Calculated properties

YAgSe₂(11-20) surface (P-3m1), 16.1 Å thick | HSE06 | calculated band-gap energy 2.31 eV
NaLi₂AgI₄(100) surface (I-42m), 16.5 Å thick | HSE06 | calculated band-gap energy 3.56 eV